{"compound": "TiNbO4", "space_group": "Pmn21, No. 31", "method": "PET-OMat-S (machine-learned potential)", "incompressibility [GPa]": 206}
{"compound": "ZrRuSi2", "space_group": "Pmn21", "method": "PET-OMat-S (machine-learned potential)", "incompressibility [GPa]": 170}
{"compound": "Ge2Al2S5", "space_group": "P-3m1, No. 164", "method": "LDA", "incompressibility [GPa]": 51}
{"compound": "ordered Hg0.4Zn0.6S0.6Se0.4", "space_group": "R3m, No. 160", "method": "PET-MAD-S 1.6 (machine-learned potential)", "incompressibility [GPa]": 60}
{"compound": "Ge", "method": "SevenNet-0 (machine-learned potential)", "incompressibility [GPa]": 43, "measured": "bulk modulus = 77.8 GPa (single crystal, 298 K, from single-crystal stiffnesses)"}
{"compound": "rutile SnO2", "method": "MACE-MPA-0 (machine-learned potential)", "incompressibility [GPa]": 174, "measured": "bulk modulus = 218 GPa (rutile, K' fixed at 7)"}
{"compound": "Ga3PAs2", "space_group": "P3m1", "method": "PET-OMat-S (machine-learned potential)", "incompressibility [GPa]": 64}
{"compound": "InS", "space_group": "Pnnm, No. 58", "method": "PBE", "incompressibility [GPa]": 18}
{"compound": "InVO2S2", "space_group": "Cmmm, No. 65", "method": "PET-MAD-S 1.6 (machine-learned potential)", "incompressibility [GPa]": 127}
{"compound": "ordered MoS0.75Te1.25", "space_group": "Pm, No. 6", "method": "PET-OMAD-S+D3(BJ) (machine-learned potential)", "incompressibility [GPa]": 67}
{"compound": "Ti5W3C4", "space_group": "R3m, No. 160", "method": "PET-MAD-S 1.6 (machine-learned potential)", "incompressibility [GPa]": 198}
{"compound": "SrSc2ZrO6", "space_group": "P21/c", "method": "MACE-MPA-0 (machine-learned potential)", "incompressibility [GPa]": 89}